Computed values

Task: estimate the transition-state theory on rev-vdW-DF2//r²SCAN+rVV10 result for the reaction NH2* + OctPO3H2 → C8H18O3P* + NH3 (OctPO3H2 = octylphosphonic acid) on amorphous Si3N4 with 4.3×10¹⁴ cm⁻² NH2 and 4.3×10¹⁴ cm⁻² NH (2.33 nm² periodic slab, gas held at 10 Pa) (remark: this method missed its lab check on sticking probabilities; its edge-sharing tetrahedra may be unusually reactive; one patch of a glass that a learned potential made; other bonds change too; the slab has a lower form).
Answer: log10 of the net rate per site in s⁻¹, ignoring competing reactions (150 °C) 3.3, log10 of the net rate per site in s⁻¹, ignoring competing reactions (250 °C) 3.6, log10 of the net rate per site in s⁻¹, ignoring competing reactions (350 °C) 2.1 and log10 of the net rate per site in s⁻¹, ignoring competing reactions (450 °C) 1.0

Q: What does transition-state theory on r²SCAN+rVV10 give for the reaction Hf(MeCp)2Me2 → HfC13H17* + CH3* (Hf(MeCp)2Me2 = dimethylbis(methylcyclopentadienyl)hafnium) on Mo native oxide, modeled as a-MoO3 with 4.1 OH/nm² (1.46 nm² periodic slab, gas held at 10 Pa) (remark: this method missed its lab check on sticking probabilities; a higher saddle may lie on the way; a spin crossing wasn't calculated; its electronic state is in doubt; one patch of a glass that a learned potential made; the path was followed in a higher electronic state; the product isn't quite the equation's; with estimated vibrations)?
A: The log10 of the net rate per site in s⁻¹, ignoring competing reactions (150 °C) is -0.1, the log10 of the net rate per site in s⁻¹, ignoring competing reactions (250 °C) is -0.4, the log10 of the net rate per site in s⁻¹, ignoring competing reactions (350 °C) is -0.6 and the log10 of the net rate per site in s⁻¹, ignoring competing reactions (450 °C) is -0.7.

Q: What does transition-state theory on optB88-vdW//r²SCAN+rVV10 give for the reaction Ru(acac)3 → Ru(acac)2* + acac* (Ru(acac)3 = tris(acetylacetonato)ruthenium) at a full inhibitor layer of butanethiol (bound by BuSH → C4H9S* + ½ H2; 5.7 per nm²), less one molecule per cell, on bare Ru(0001) (1.57 nm² cell, gas at 10 Pa) (remark: not checked against measurements; a structure isn't fully relaxed; a surface atom is drawn up, over an unknown barrier; from a constrained structure, not a true saddle; the final products' energy is unknown; with estimated vibrations)?
A: The log10 of the net rate per site in s⁻¹, ignoring competing reactions (150 °C) is -64.2, the log10 of the net rate per site in s⁻¹, ignoring competing reactions (250 °C) is -53.3 and the log10 of the net rate per site in s⁻¹, ignoring competing reactions (350 °C) is -45.9.

Q: What does transition-state theory on ωB97M-V//r²SCAN+rVV10 give for the reaction O-H* + HfCp(NMe2)3 → O-Hf(NMe2)3* + CpH (HfCp(NMe2)3 = (cyclopentadienyl)tris(dimethylamido)hafnium) on OH-terminated monoclinic HfO2(-111) (2.3 terminal and 2.3 bridging OH nm⁻²) (1.31 nm² periodic slab, gas held at 10 Pa) (remark: r2SCAN+rVV10 missed its lab check on sticking probabilities; a lower path may exist; with estimated vibrations)?
A: The log10 of the net rate per site in s⁻¹, ignoring competing reactions (150 °C) is 2.3, the log10 of the net rate per site in s⁻¹, ignoring competing reactions (250 °C) is 1.2, the log10 of the net rate per site in s⁻¹, ignoring competing reactions (350 °C) is 0.3 and the log10 of the net rate per site in s⁻¹, ignoring competing reactions (450 °C) is -0.3.